NaZnAs (P4/nmm)
functional: LDA
TDDFT reflectance at 58.4 nm: 1.6 %
TDDFT reflectance at 30.4 nm: 0.15 %
absorption length at 58.4 nm (TDDFT): 39.0 nm
absorption length at 30.4 nm (TDDFT): 32.7 nm